Computed values

NbWRe2P4 (Pmm2, orthorhombic), 1 + 1 superlattice; r²SCAN; DOS within ~0.4 eV of EF: 0.434 states/eV per atom
Cd4BiAsCl2 (P3m1), 2 + 2 superlattice; PBE (remark: doubtful); DOS within ~0.4 eV of EF: 0.192 states/eV per atom
WGeSi (I4mm, tetragonal); PBE; DOS within ~0.4 eV of EF: 0.211 states/eV per atom
MoGeSi (Cmcm, orthorhombic); LDA; DOS within ~0.4 eV of EF: 0.176 states/eV per atom
AgCuNiIn (P4/mmm, tetragonal), 2 + 2 superlattice; PBE; DOS within ~0.4 eV of EF: 0.439 states/eV per atom
ordered NiPdSi0.5Ge1.5 (Pm, monoclinic), 1 + 1 superlattice; SCAN; DOS within ~0.4 eV of EF: 0.304 states/eV per atom
Ni3SeS (P3, trigonal), 3 + 3 superlattice; PBE; DOS within ~0.4 eV of EF: 0.484 states/eV per atom
Cu3TeSe (P4mm, tetragonal), 1 + 1 superlattice; PBE; DOS within ~0.4 eV of EF: 0.437 states/eV per atom
ordered Hf0.5Zr0.5N (C2/m, monoclinic); PBE; DOS within ~0.4 eV of EF: 0.320 states/eV per atom
TaNbW4 (Cmmm), 1 + 1 superlattice; PBE; DOS within ~0.4 eV of EF: 0.476 states/eV per atom
Li2CuGe (F-43m, cubic); r²SCAN; DOS within ~0.4 eV of EF: 0.257 states/eV per atom
ordered Ta0.5Nb0.5N (P321, trigonal); PBE; DOS within ~0.4 eV of EF: 0.118 states/eV per atom
ordered YAlSi0.5Ge0.5 (Amm2, orthorhombic), 1 + 1 superlattice; LDA; DOS within ~0.4 eV of EF: 0.286 states/eV per atom
ordered PtGe0.5Si0.5 (Pmn2_1, orthorhombic); SCAN; DOS within ~0.4 eV of EF: 0.250 states/eV per atom
HfMoCN (P3m1, trigonal), 1 + 1 superlattice; r²SCAN; DOS within ~0.4 eV of EF: 0.652 states/eV per atom
WN (P6_3/mmc, hexagonal); PBE; DOS within ~0.4 eV of EF: 0.342 states/eV per atom